## WMoS4 (P-3m1)
r2SCAN+rVV10 results
B/G ratio: 1.43
longitudinal acoustic velocity: 4.28 km/s
speed of sound (transverse waves): 2.57 km/s
vm: 2.85 km/s
Debye temperature TD: 323 K
minimum lattice thermal conductivity: 0.76 W/(m K)

## C12H8Br2CoN4 (P-1)
r2SCAN+rVV10 results
B/G ratio: 3.04
longitudinal acoustic velocity: 2.96 km/s
speed of sound (transverse waves): 1.41 km/s
vm: 1.59 km/s
Debye temperature TD: 206 K
minimum lattice thermal conductivity: 0.61 W/(m K)

## SrSO4 (I41/a)
r2SCAN meta-GGA results
B/G ratio: 2.66
longitudinal acoustic velocity: 5.55 km/s
speed of sound (transverse waves): 2.78 km/s
vm: 3.12 km/s
Debye temperature TD: 397 K
minimum lattice thermal conductivity: 1.1 W/(m K)
measured: SrSO4 (celestite, Pnma): longitudinal speed of sound = 5.28 km/s (isotropic polycrystal average), transverse speed of sound = 2.33 km/s

## Pd8Ca3Sr (R3m)
r2SCAN meta-GGA results
remark: metallic, and in good metals electrons carry most of the heat
B/G ratio: 2.69
longitudinal acoustic velocity: 4.44 km/s
speed of sound (transverse waves): 2.21 km/s
vm: 2.48 km/s
Debye temperature TD: 276 K
minimum lattice thermal conductivity: 0.69 W/(m K)

## Ag4PtPd5 (P4/mmm)
r2SCAN meta-GGA results
remark: metallic, and in good metals electrons carry most of the heat
B/G ratio: 3.13
longitudinal acoustic velocity: 4.23 km/s
speed of sound (transverse waves): 2.00 km/s
vm: 2.25 km/s
Debye temperature TD: 267 K
minimum lattice thermal conductivity: 0.73 W/(m K)

## Al2Pt7CaSr2 (R-3m)
r2SCAN meta-GGA results
remark: metallic, and in good metals electrons carry most of the heat
B/G ratio: 2.29
longitudinal acoustic velocity: 4.13 km/s
speed of sound (transverse waves): 2.17 km/s
vm: 2.43 km/s
Debye temperature TD: 271 K
minimum lattice thermal conductivity: 0.66 W/(m K)

## Pb2NaIO6 (P21/c)
r2SCAN meta-GGA results
B/G ratio: 2.35
longitudinal acoustic velocity: 3.62 km/s
speed of sound (transverse waves): 1.89 km/s
vm: 2.11 km/s
Debye temperature TD: 260 K
minimum lattice thermal conductivity: 0.70 W/(m K)

## potassium electro-sodalite (Al3K4Si3O12)
r2SCAN meta-GGA results
remark: metallic, and in good metals electrons carry most of the heat
B/G ratio: 1.56
longitudinal acoustic velocity: 6.88 km/s
speed of sound (transverse waves): 4.04 km/s
vm: 4.48 km/s
Debye temperature TD: 508 K
minimum lattice thermal conductivity: 1.2 W/(m K)

## Ga2Rh5Fe (I4/mmm)
r2SCAN meta-GGA results
remark: metallic, and in good metals electrons carry most of the heat
B/G ratio: 2.32
longitudinal acoustic velocity: 5.72 km/s
speed of sound (transverse waves): 2.99 km/s
vm: 3.34 km/s
Debye temperature TD: 417 K
minimum lattice thermal conductivity: 1.1 W/(m K)

## AgHfO5P (C2/c)
r2SCAN meta-GGA results
B/G ratio: 2.91
longitudinal acoustic velocity: 4.86 km/s
speed of sound (transverse waves): 2.36 km/s
vm: 2.65 km/s
Debye temperature TD: 335 K
minimum lattice thermal conductivity: 0.96 W/(m K)

## Al5PdNiSr (Imm2)
r2SCAN meta-GGA results
remark: metallic, and in good metals electrons carry most of the heat
B/G ratio: 1.54
longitudinal acoustic velocity: 5.90 km/s
speed of sound (transverse waves): 3.48 km/s
vm: 3.85 km/s
Debye temperature TD: 436 K
minimum lattice thermal conductivity: 1.0 W/(m K)

## TiLa2S5 (Pnma)
r2SCAN meta-GGA results
B/G ratio: 2.01
longitudinal acoustic velocity: 5.53 km/s
speed of sound (transverse waves): 3.02 km/s
vm: 3.37 km/s
Debye temperature TD: 363 K
minimum lattice thermal conductivity: 0.84 W/(m K)

## Ga2ZnCo3 (P4/mmm)
r2SCAN meta-GGA results
remark: metallic, and in good metals electrons carry most of the heat
B/G ratio: 1.66
longitudinal acoustic velocity: 5.53 km/s
speed of sound (transverse waves): 3.20 km/s
vm: 3.55 km/s
Debye temperature TD: 465 K
minimum lattice thermal conductivity: 1.3 W/(m K)

## CuGePSe (R3m)
r2SCAN meta-GGA results
remark: metallic, and in good metals electrons carry most of the heat
B/G ratio: 2.22
longitudinal acoustic velocity: 4.98 km/s
speed of sound (transverse waves): 2.64 km/s
vm: 2.95 km/s
Debye temperature TD: 322 K
minimum lattice thermal conductivity: 0.77 W/(m K)

## C16H12N2O4PbS (P-1)
r2SCAN+rVV10 results
B/G ratio: 2.40
longitudinal acoustic velocity: 3.43 km/s
speed of sound (transverse waves): 1.78 km/s
vm: 1.99 km/s
Debye temperature TD: 275 K
minimum lattice thermal conductivity: 0.84 W/(m K)

## Sc8Ge3PTe4 (R-3m)
r2SCAN meta-GGA results
remark: metallic, and in good metals electrons carry most of the heat
B/G ratio: 1.52
longitudinal acoustic velocity: 5.29 km/s
speed of sound (transverse waves): 3.13 km/s
vm: 3.47 km/s
Debye temperature TD: 363 K
minimum lattice thermal conductivity: 0.79 W/(m K)

## InRh5Ti4 (P4/mmm)
r2SCAN meta-GGA results
remark: metallic, and in good metals electrons carry most of the heat
B/G ratio: 3.63
longitudinal acoustic velocity: 5.33 km/s
speed of sound (transverse waves): 2.39 km/s
vm: 2.70 km/s
Debye temperature TD: 325 K
minimum lattice thermal conductivity: 0.92 W/(m K)

## Pt3IrSr2Ge4 (P-4m2)
r2SCAN meta-GGA results
remark: metallic, and in good metals electrons carry most of the heat
B/G ratio: 2.59
longitudinal acoustic velocity: 4.07 km/s
speed of sound (transverse waves): 2.05 km/s
vm: 2.30 km/s
Debye temperature TD: 256 K
minimum lattice thermal conductivity: 0.63 W/(m K)

## NiCo (Pnma)
r2SCAN meta-GGA results
remark: metallic, and in good metals electrons carry most of the heat
B/G ratio: 2.15
longitudinal acoustic velocity: 6.29 km/s
speed of sound (transverse waves): 3.37 km/s
vm: 3.76 km/s
Debye temperature TD: 510 K
minimum lattice thermal conductivity: 1.5 W/(m K)

## VBa2Si2O8 (P4bm)
r2SCAN+U results
B/G ratio: 2.03
longitudinal acoustic velocity: 5.77 km/s
speed of sound (transverse waves): 3.14 km/s
vm: 3.50 km/s
Debye temperature TD: 427 K
minimum lattice thermal conductivity: 1.1 W/(m K)

## Cu2Sc2P3 (C2/m)
r2SCAN meta-GGA results
remark: metallic, and in good metals electrons carry most of the heat
B/G ratio: 1.74
longitudinal acoustic velocity: 6.49 km/s
speed of sound (transverse waves): 3.70 km/s
vm: 4.12 km/s
Debye temperature TD: 488 K
minimum lattice thermal conductivity: 1.2 W/(m K)

## GeNb2O6 (R3m)
r2SCAN meta-GGA results
B/G ratio: 1.34
longitudinal acoustic velocity: 5.15 km/s
speed of sound (transverse waves): 3.15 km/s
vm: 3.48 km/s
Debye temperature TD: 434 K
minimum lattice thermal conductivity: 1.1 W/(m K)

## BeSrF4 (P21/c)
r2SCAN meta-GGA results
B/G ratio: 2.21
longitudinal acoustic velocity: 4.97 km/s
speed of sound (transverse waves): 2.64 km/s
vm: 2.95 km/s
Debye temperature TD: 380 K
minimum lattice thermal conductivity: 1.1 W/(m K)

## Zr2CBi2 (R-3m)
r2SCAN+rVV10 results
remark: metallic, and in good metals electrons carry most of the heat
B/G ratio: 2.46
longitudinal acoustic velocity: 3.17 km/s
speed of sound (transverse waves): 1.63 km/s
vm: 1.82 km/s
Debye temperature TD: 192 K
minimum lattice thermal conductivity: 0.45 W/(m K)